Simulation summary

formula  symmetry  case  method  shortest S-Ta interatomic distance [angstrom]  shortest S-N interatomic distance [angstrom]  off-centre distance of sulfur from the closest ideal nitrogen site (vacated) [angstrom]  S hop length [angstrom]
TaN  P-62m  S migration by the interstitial mechanism, at rest S takes a site of N and pushes that atom out, at the highest saddle for diffusion in three dimensions, S next to 5 Ta and 4 N, host N displaced off the lattice sites  r2SCAN  2.19  2.31  1.21  1.41